Crystal & Symmetry & Case & Theory & Remark & Work function [eV] \\
\hline
RuMo & No. 221 & (110) surface, 6.6 Å thick & r2SCAN+D3(BJ)-ATM & doubtful & 4.71 \\
Zr5C2N3 & No. 12 & (100) surface, 14.6 Å thick & r²SCAN & - & 2.44 \\